Simulation summary

According to PBEsol, monoclinic CrBi₄Te₇ (C2/m) (+1.6% equibiaxial strain in (010)) has a theoretical band-gap energy of 0.00 eV.